Computed values

We ran r²SCAN ΔSCF on r²SCAN+rVV10 geometries on a C atom (in C8H21N2Si; bonded to N and 3 C; one of 2 alike) of reacted SiH2(NHtBu)2 (split into C8H21N2Si (on Mo) and H (on Mo)) on clean Mo(110) surface (coverage 0.65 per nm²) (remark: its lab check passed, but had no case like this; other products may be lower) and found that its C 1s binding energy (referenced to the Fermi level, calibrated to one measured line) is 286.33 eV.

When a C atom (in C5H5FeO3; bonded to H, O and 2 C; one of 2 alike) of the adsorbed product of the step O-Fe(C5H5)* + O3 → O-Fe(C5H5O3)* (earlier: FeCp2 binds at O-H and loses Cp as CpH) on α-cristobalite SiO2(101) slab with single (Q3) silanols at a coverage of 4.9 nm⁻² (coverage 0.61 per nm²) is calculated with r²SCAN ΔSCF on r²SCAN+rVV10 geometries (remark: its lab check passed, but had no case like this; the product may have lower forms; less sure, as electrons probably drifted into a level that the hole pulls down), the C 1s core ionization energy (relative to the vacuum level of the surface with no adsorbate, calibrated using one experimental peak) is 292.00 eV.

We ran r²SCAN ΔSCF on r²SCAN+rVV10 geometries on a C atom (bonded to 3 H and In; one of 2 alike) of intact adsorbed InMe3 on fluorinated monoclinic HfO2(-111), with 18.3 F per nm² (coverage 0.76 per nm²) (remark: its lab check passed, but had no case like this; the surface is metastable, as it has a lower form; partly dissociated, with a bond stretched by over 18%; at best metastable, as a reacted form is lower; a bond of the surface opens) and found that its C 1s core ionization energy (relative to the vacuum level of the surface with no adsorbate, calibrated using one experimental peak) is 290.47 eV.